Simulation summary

Al4PAsSb2 (P3m1, trigonal), with the lattice vectors of Ga4PAsSb2 by GGA-PBEsol → wavenumber of the lowest-lying optical phonon at the Brillouin zone centre (negative if imaginary) 37.00 cm-1
CdZnSeTe (P3m1, trigonal) by WC → wavenumber of the lowest-lying optical phonon at the Brillouin zone centre (negative if imaginary) 32.78 cm-1